{"formula": "transition structure of aqueous Hf-O bond scission by water in the Hf(OH)F₂-OHf(OH)₃ cluster representing HfO₂", "case": "3 further explicit waters, in pure water, hydrolysis; at this point: Hf-O breaks", "xc": "ωB97M-V/SMD//B3LYP-D4", "Hf-O Wiberg bond order (bond to the leaving group)": 0.06, "intrinsic atomic orbital charge on the central Hf [e]": 1.85, "intrinsic atomic orbital charge on the leaving O [e]": -0.84}